Compound & Symmetry & Functional & Volume [Å³ per atom] \\
\hline
tetragonal La$_{2}$YSn & No. 123 & PET-OMAD-S (machine-learned potential) & 28.7 \\